First-principles data

At the r2SCAN level, Ba₂SrCaTi₄O₁₂ in I4/mmm, #139 (remark: doubtful: the cell and its end members may not have kept one structure) shows an energy of mixing from BaSrTi2O6 and BaCaTi2O6 in the P4/mmm structure of 1.060 meV/atom.